crystal & space group & method & remark & result \\
\hline
Al$_3$Ir & P6$_3$/mmc & PBEsol + non-self-consistent spin-orbit coupling on rescaled r2SCAN geometries & not checked against measurements & area-normalized bulk ballistic conductance G$_{bal}$/A along [2$\bar{1}$$\bar{1}$0] at 300 K 0.267 ×10¹⁵ S/m² \\
Ni$_2$Al$_3$ & P$\bar{3}$m1 & RPBE on rescaled r2SCAN geometries & not checked against measurements & area-normalized bulk ballistic conductance G$_{bal}$/A along [0001] at 300 K 0.449 ×10¹⁵ S/m² \\
OsSi & Pm$\bar{3}$m & r2SCAN & not checked against measurements & area-normalized bulk ballistic conductance G$_{bal}$/A along [001] at 300 K 0.434 ×10¹⁵ S/m² \\